Formula & Space group & Method & Formation energy [eV per atom] \\
\hline
CeCu₂Ge₂ & I4/mmm & r2SCAN & -0.57 \\